First-principles data

Calculations on La₈Al₂Si [C2/m] with r2SCAN yield an interband ε2 (0.5 eV) of 83, an interband ε2 (0.75 eV) of 55, an interband ε2 (1 eV) of 45, an interband ε2 (1.25 eV) of 35, an interband ε2 (1.5 eV) of 33 and an interband ε2 (2 eV) of 24. With r2SCAN, we obtain for CaPdAuGa₂ [I4̄m2] an interband ε2 (0.5 eV) of 85, an interband ε2 (0.75 eV) of 36, an interband ε2 (1 eV) of 38, an interband ε2 (1.25 eV) of 24, an interband ε2 (1.5 eV) of 14 and an interband ε2 (2 eV) of 9.9.